Calculated properties

## the aqueous oxidation of the Si-H bond of Si(GeH3)(SiH3)2-H (a cluster model of SiGe) by peracetic acid, 3 further explicit waters, etchant at 1 mol/L, one-step oxidation
ωB97M-V/SMD//B3LYP-D4 results
remark: this method missed its lab check
Gibbs energy of the transition state relative to the separated reactants (Si-O forms, H-O forms, Si-H breaks, O-O breaks and H transfer, 25 °C): 143.8 kJ/mol

## acidic In–O hydrolysis (cluster: InF2(H2O)-OIn(OH)2(H2O), model for: In2O3, etchant: aq. H3O⁺), 3 further explicit waters, etchant at 1 mol/L, hydrolysis
PBE0-D3(BJ)/SMD//B3LYP-D4 results
remark: this method missed its lab check; includes the metal's uptake of water; the metal may hold too few waters; forms with a further bridge, which can be much lower, were left out
Gibbs energy of the transition state relative to the separated reactants (In-O breaks, 25 °C): -38.4 kJ/mol
Gibbs energy of the product complex relative to the separated reactants (25 °C): -61.3 kJ/mol

## reaction of the OH⁻ anion with InF2(H2O)–OIn(OH)2(H2O) (model compound for In2O3) that cleaves the In–O linkage in water, 3 further explicit waters, etchant at 1 mol/L, hydrolysis
r²SCAN-D4/SMD//B3LYP-D4 results
remark: this method missed its lab check; includes the metal's uptake of water; the metal may hold too few waters; forms with a further bridge, which can be much lower, were left out
Gibbs energy of the transition state relative to the separated reactants (In-O breaks, 25 °C): -78.3 kJ/mol

## reaction of the OH⁻ anion with TiF3–OTi(OH)3 (model compound for TiO2) that cleaves the Ti–O linkage in water, 3 further explicit waters, etchant at 1 mol/L, hydrolysis
ωB97M-V/C-PCM//B3LYP-D4 results
remark: this method missed its lab check; no saddle was found, so a constrained structure stands in for it; includes the metal's uptake of water; the metal may hold too few waters; forms with a further bridge, which can be much lower, were left out
Gibbs energy of the transition state relative to the separated reactants (Ti-O breaks, 25 °C): -72.8 kJ/mol

## aqueous oxidation of the Ge-H bond of GeH2(GeH3)-H (a cluster model of germanium) by H2O2 with F⁻, 3 further explicit waters, etchant at 1 mol/L, its parts already together, one-step oxidation
ωB97M-V/SMD//B3LYP-D4 results
remark: this method missed its lab check; probably too high, as this functional overestimates saddles with a long O-O bond
Gibbs energy of the transition state relative to the separated reactants (Ge-O forms, H-O forms, Ge-H breaks, O-O breaks and H transfer, 25 °C): 167.6 kJ/mol